DFT results

According to r²SCAN, ZrTa₅Ru₈Ga₂ (P2/m, monoclinic) has a ΔEf of -0.52 eV per atom.
At the HSE level, Pt₂Pd₇ (P-62m, hexagonal) (remark: doubtful: it includes the strain energy of another functional's geometry) shows a ΔEf of 0.04 eV per atom.
At the HSE level, MgIn5O8 (F-43m) (remark: doubtful: it includes the strain energy of another functional's geometry) shows a ΔEf of -1.72 eV per atom.
According to HSE, Ra₂TeH₂ (I4/mmm, tetragonal) has a ΔEf of -1.04 eV per atom.
At the r²SCAN+D3(BJ)-ATM level, GaAlB₂P₄ (Cm, monoclinic) shows a ΔEf of -0.37 eV per atom.
According to DFT-LDA, K₂HgSnSe₄ (I-42m, tetragonal) (remark: doubtful: it includes the strain energy of another functional's geometry) has a ΔEf of -0.71 eV per atom.
According to HSE, La₂Ni₂O₅ (P4₂/m, tetragonal) has a ΔEf of -2.50 eV per atom.
At the PET-MAD-S 1.6 (machine-learned potential) level, IrPt₂PdSi₄ (Pm, monoclinic) shows a ΔEf of -0.69 eV per atom.
At the MACE-MPA-0 (machine-learned potential) level, Ca₃Ga₂Ge₂ (Immm, orthorhombic) shows a ΔEf of -0.61 eV per atom.
At the MACE-MPA-0 (machine-learned potential) level, La₃Cu₂ (I4/mmm, tetragonal) shows a ΔEf of -0.11 eV per atom.
According to SevenNet-l3i5 (machine-learned potential), BaNi₂Zn₃ (Cmcm, orthorhombic) has a ΔEf of -0.26 eV per atom.
According to DFT-LDA, BaSrGeS₄ (P2₁/m, monoclinic) (remark: doubtful: it includes the strain energy of another functional's geometry) has a ΔEf of -1.57 eV per atom.